1. RuB2 on GaN(10-10): r2SCAN with HSE06 band edges (remark: this method failed its lab check) Schottky barrier to the conduction band 0.65 eV, Schottky barrier to the valence band 2.50 eV
2. TiSi$_{2}$ contact to Si(100), with Ag segregation: r2SCAN with HSE06 band edges (remark: this method failed its lab check) Schottky barrier to the conduction band 0.56 eV, Schottky barrier to the valence band 0.56 eV
3. Cu/Re interface: r2SCAN specific interface energy σ$_{int}$ 1.155 J m-2, ideal work of separation 3.167 J m-2
4. B-type pentoxide-structured Ta$_{2}$O$_{5}$(110)/Sb(0001) interface: r2SCAN+rVV10 equilibrium interface separation d$_{eq}$ 2.44 Å
5. hexagonal YSi$_{2}$(10-10)/Y$_{3}$Al$_{5}$O$_{12}$(100) stack: r2SCAN+rVV10 with HSE06 band edges (remark: this method failed a lab check: a barrier's change between two metals on one substrate) Schottky barrier to the conduction band 1.48 eV, Schottky barrier to the valence band 4.76 eV
6. rock salt-structured MgO(001)/Pt(111) interface: r2SCAN+rVV10 (remark: this method failed a lab check: a work of adhesion's change between two substrates) ideal work of separation 1.02 J m-2, work of adhesion (capped at twice the metal surface energy) 1.02 J m-2, wetting angle 121 deg [lab value: Pt on MgO: work of adhesion 1.51 J/m² ((100) face, solid metal particles, ultrahigh vacuum, GISAXS particle shape)]
7. PrHg(110)/Ba$_{3}$W$_{2}$O$_{9}$(11-23) stack: r2SCAN+rVV10 with HSE06 band edges (remark: this method failed a lab check: a barrier's change between two metals on one substrate; 4f levels left out) Schottky barrier to the conduction band 0.44 eV, Schottky barrier to the valence band 4.49 eV
8. rhombohedral Ga$_{2}$O$_{3}$(0001)/cubic GeTe(111) stack: r2SCAN+rVV10 with HSE06 band edges hole barrier from Ga$_{2}$O$_{3}$ into GeTe -4.02 eV, electron barrier from GeTe into Ga$_{2}$O$_{3}$ 0.33 eV
9. TiSi$_{2}$(111) (Fddd) on an AlN(10-10) substrate: r2SCAN+rVV10 (remark: this method failed a lab check: work of separation) ideal work of separation 1.81 J m-2
10. Zr$_{9}$S$_{2}$(110) on a CaF$_{2}$(110) substrate: r2SCAN+rVV10 (remark: this method failed a lab check: work of separation) ideal work of separation 1.21 J m-2
11. ZnO(0001)A on a MoSe$_{2}$(0001) substrate: r2SCAN+rVV10 ideal work of separation 0.57 J m-2, shortest interatomic distance across the interface 2.73 Å, interface dipole Δ 0.51 eV
12. Mo(110)/monolayer PbI$_{2}$: r2SCAN+rVV10 (remark: the sheet didn't stay whole) unrelaxed W$_{sep}$ 2.170 J m-2, interfacial separation d$_{int}$ 2.51 Å, contact work function 4.602 eV, vacuum level change (sheet-covered minus bare surface) 0.022 eV
13. AgNbO$_{3}$/YInO$_{3}$ interface on YInO$_{3}$(001): a dielectric-dependent hybrid + spin-orbit coupling (remark: this method failed a lab check: barrier for electrons) electron barrier from AgNbO$_{3}$ into YInO$_{3}$ 1.882 eV
14. TiRe(110) on a NbAu$_{2}$(10-11) substrate: r2SCAN+rVV10 ideal work of separation 4.21 J m-2, shortest interatomic distance across the interface 2.48 Å, contact potential difference 0.00 eV
15. In0.0625Al0.5625Ga0.375As/Al0.6875Ga0.3125As0.5625P0.4375 on GaAs(001): HSE06 + spin-orbit coupling electron barrier from In$_{0.0625}$Al$_{0.5625}$Ga$_{0.375}$As into Al$_{0.6875}$Ga$_{0.3125}$As$_{0.5625}$P$_{0.4375}$ -0.269 eV, hole barrier from In$_{0.0625}$Al$_{0.5625}$Ga$_{0.375}$As into Al$_{0.6875}$Ga$_{0.3125}$As$_{0.5625}$P$_{0.4375}$ 0.242 eV, computed band gap of In$_{0.0625}$Al$_{0.5625}$Ga$_{0.375}$As 1.915 eV, computed band gap of Al$_{0.6875}$Ga$_{0.3125}$As$_{0.5625}$P$_{0.4375}$ 1.888 eV
16. cubic TaN(100)/Zn$_{2}$V$_{2}$O$_{7}$(021) stack: r2SCAN+rVV10 with HSE06 band edges (remark: this method failed a lab check: a barrier's change between two metals on one substrate) Schottky barrier to the conduction band 0.32 eV, Schottky barrier to the valence band 3.13 eV
17. tetragonal YSi$_{2}$(001)/ilmenite-type CaSnO$_{3}$(0001) stack: r2SCAN+rVV10 with HSE06 band edges (remark: this method failed a lab check: a barrier's change between two metals on one substrate) Schottky barrier to the conduction band 1.83 eV, Schottky barrier to the valence band 2.97 eV
18. Na$_{3}$P(0001)/TlBiS$_{2}$(0001) stack: r2SCAN+rVV10 with HSE06 band edges hole barrier from Na$_{3}$P into TlBiS$_{2}$ 0.29 eV
19. ScPd contact to ZnSe(110): r2SCAN with HSE06 band edges (remark: this method failed its lab check) Schottky barrier to the conduction band 0.64 eV, Schottky barrier to the valence band 1.65 eV
20. polar orthorhombic ZrO$_{2}$(210) on a WC(11-20) substrate: r2SCAN+rVV10 (remark: an idealized interface; this method failed its lab check) reciprocal of the frozen-ion interface capacitance per unit area 1.3 m²/F, added EOT (electronic response only) 0.4 Å
21. rutile-structured SnO$_{2}$(101)/Ni(111) interface: r2SCAN+rVV10 (remark: this method failed a lab check: a work of adhesion's change between two substrates) ideal work of separation 2.20 J m-2, work of adhesion (capped at twice the metal surface energy) 2.20 J m-2, wetting angle 96 deg
22. X1 oxyorthosilicate-structured La$_{2}$SiO$_{5}$(−101)/Ir(111) interface: r2SCAN+rVV10 equilibrium interface separation d$_{eq}$ 2.08 Å
23. Ga$_{2}$AsP channel with an amorphous La$_{0.9}$Zn$_{0.1}$O$_{1.45}$ dielectric: r2SCAN with hybrid band edges (remark: a learned potential made the glass; this method failed its lab check) electron barrier height 1.378 eV, hole barrier height 1.951 eV
24. CuZn(110) on C(0001) (graphite structure): r2SCAN+rVV10 (remark: this method failed its lab check) wetting angle 141 deg